Simulation summary

Crystal	System	Method	Remark	Result
aqueous conversion of [Y(H3SiO4)(H2O)7]²⁺ (dodecahedral, singlet, ligand bound by 1 O, protonated at O ×3) to [Y(H3SiO4)(H2O)8]²⁺ (tricapped trigonal prismatic, singlet, ligand bound by 1 O, protonated at O ×3)	balanced by liquid water; ligand, in any protonation state: silicate	r2SCAN-D4/SMD//B3LYP-D4 with no outer waters	not checked against measurements	ΔG° at 25 °C 25.2 kJ mol⁻¹
OH-terminated amorphous SiO2 (4.1 OH/nm²)	reaction O-H* + O-MoCl4* → (O)2MoCl3* + HCl (later ligand exchange; following O-H* + MoCl5 → O-MoCl4* + HCl; the grafted Mo is bonded to one O and one OH of the surface), 1.45 nm² cell	r2SCAN+rVV10	this method missed its lab check on barriers; a higher saddle may lie on the way; one patch of a glass that a learned potential made	activation energy barrier (Ea) 0.55 eV; backward barrier from the adsorbed products 0.00 eV; effective energy barrier including the desorption step (largest climb from any state to any later state) 0.97 eV